First-principles data

Calculations on Sr2AgGa [P21/m] with r2SCAN yield a wavelength of the dip in reflectivity of 450 nm and a dip reflectance of 40 %. With r2SCAN, we obtain for BaPd2Zn2 [I4/mmm] a wavelength of the dip in reflectivity of 740 nm and a dip reflectance of 53 %. With r2SCAN, we obtain for Sc2MoNi9 [P4/mmm] a wavelength of the dip in reflectivity of 690 nm and a dip reflectance of 60 %. With r2SCAN, we obtain for La2Zn4GaSi3 [P-4m2] a wavelength of the dip in reflectivity of 400 nm and a dip reflectance of 55 %.